First-principles data

Crystal  Symmetry  System  Method  O-O bond distance at the defect site [Å]
bixbyite In2O3  Ia-3  Sn on In's site next to interstitial O, charge +1, C1 symmetry  HSE06 at r²SCAN's lattice  1.447